gaseous In(OH)3, name: trihydroxoindium by ωB97M-V without VV10//ωB97X-D3(BJ) (remark: not checked against measurements) => rotationally averaged electronic polarisability in the static limit 6.93 Å^3
gaseous GeF2Cl2, name: dichlorodifluorogermane by ωB97M-V without VV10//ωB97X-D3(BJ) (remark: not checked against measurements) => rotationally averaged electronic polarisability in the static limit 8.19 Å^3
gaseous MoMeF3, name: trifluoro(methyl)molybdenum by ωB97M-V without VV10//ωB97X-D3(BJ) (remark: not checked against measurements) => rotationally averaged electronic polarisability in the static limit 7.79 Å^3
gaseous CoH2, name: cobalt dihydride by ωB97M-V without VV10//ωB97X-D3(BJ) (remark: not checked against measurements) => rotationally averaged electronic polarisability in the static limit 4.86 Å^3